Calculated properties

Calculations on an isolated pair of neutral O and In atoms (lowest electronic state found) with scalar-relativistic r2SCAN yield a highest occupied orbital energy (0.5 Å apart) of -2.09 eV, a highest occupied orbital energy (0.6 Å apart) of -3.25 eV, a highest occupied orbital energy (0.7 Å apart) of -1.83 eV, a highest occupied orbital energy (0.8 Å apart) of -2.02 eV, a highest occupied orbital energy (0.9 Å apart) of -2.12 eV and a highest occupied orbital energy (1 Å apart) of -1.92 eV.

Calculations on an isolated neutral Mg–In atom pair (lowest electronic state identified) with scalar-relativistic r2SCAN yield a highest occupied orbital energy (1.1 Å apart) of -5.18 eV, a highest occupied orbital energy (1.2 Å apart) of -5.22 eV, a highest occupied orbital energy (1.3 Å apart) of -5.04 eV, a highest occupied orbital energy (1.4 Å apart) of -4.88 eV, a highest occupied orbital energy (1.5 Å apart) of -4.74 eV and a highest occupied orbital energy (1.6 Å apart) of -4.60 eV.

With scalar-relativistic r2SCAN, we obtain for an isolated neutral Ti–Au atom pair (lowest electronic state identified) a highest occupied orbital energy (1.3 Å apart) of -3.73 eV, a highest occupied orbital energy (1.4 Å apart) of -3.66 eV, a highest occupied orbital energy (1.5 Å apart) of -3.45 eV, a highest occupied orbital energy (1.6 Å apart) of -2.66 eV, a highest occupied orbital energy (1.8 Å apart) of -3.28 eV and a highest occupied orbital energy (2 Å apart) of -3.62 eV.

Calculations on an isolated pair of neutral Pb and Bi atoms (lowest electronic state found) with scalar-relativistic r2SCAN yield a highest occupied orbital energy (0.45 Å apart) of -2.67 eV, a highest occupied orbital energy (0.5 Å apart) of -3.38 eV, a highest occupied orbital energy (0.6 Å apart) of -3.12 eV, a highest occupied orbital energy (0.7 Å apart) of -2.10 eV, a highest occupied orbital energy (0.8 Å apart) of -2.17 eV and a highest occupied orbital energy (0.9 Å apart) of -2.82 eV.